compound; symmetry; functional; average volume per atom [Å3/atom]
Mo₂BC; No. 63; r2SCANh; 10.2